Computed values

With harmonic transition-state theory on optB88-vdW//rev-vdW-DF2, we obtain for CH₂OH_ads → CHOH_ads + H_ads on aluminum-terminated NiAl(100) (remark: the same calculation in rev-vdW-DF2 missed its lab check on barriers) a log10(k1/s⁻¹), forward step, T = 200 °C of -1.1, a log10(k1/s⁻¹), forward step, T = 300 °C of 1.5, a log10(k1/s⁻¹), forward step, T = 400 °C of 3.3 and a log10(k_rev/s⁻¹) at 300 °C, per site at unit coverages of 2.3.

With harmonic transition-state theory on RPBE//rev-vdW-DF2, we obtain for ZrCpCl3* + AlI₂* → ZrCpCl2* + AlClI₂* over the Al-terminated D0₂₃-ZrAl₃(110) slab a lg(kf/s⁻¹) at 200 °C, site-normalised, unit coverages of 7.3, a lg(kf/s⁻¹) at 300 °C, site-normalised, unit coverages of 8.1, a lg(kf/s⁻¹) at 400 °C, site-normalised, unit coverages of 8.7 and a log10(k_rev/s⁻¹) at 300 °C, per site at unit coverages of 3.9.

Calculations on Al(C₂H₅)Cl₂_ads → Al(C₂H₅)Cl_ads + Cl_ads on aluminum-terminated Ni₂Al₃(101̄1) with harmonic transition-state theory on optB88-vdW//rev-vdW-DF2 (remark: the same calculation in rev-vdW-DF2 missed its lab check on barriers) yield a log10(k1/s⁻¹), forward step, T = 200 °C of 9.2, a log10(k1/s⁻¹), forward step, T = 300 °C of 9.9, a log10(k1/s⁻¹), forward step, T = 400 °C of 10.4, a log10(k_rev/s⁻¹) at 300 °C, per site at unit coverages of 11.4 and a log10 of the reactive uptake coefficient per gas-surface collision at T = 300 °C of 0.0.

Calculations on the reaction Ru(chd)(CO)3* → Ru(chd)(CO)2* + CO* on Ru/Si-terminated CsCl-type RuSi(110) (chd: 1,3-cyclohexadiene) with harmonic transition-state theory on optB88-vdW//rev-vdW-DF2 (remark: the same calculation in rev-vdW-DF2 missed its lab check on barriers) yield a log10(k1/s⁻¹), forward step, T = 400 °C of 10.4, a log10(k_rev/s⁻¹) at 300 °C, per site at unit coverages of -0.4 and a log10 of the reactive uptake coefficient per gas-surface collision at T = 300 °C of 0.0.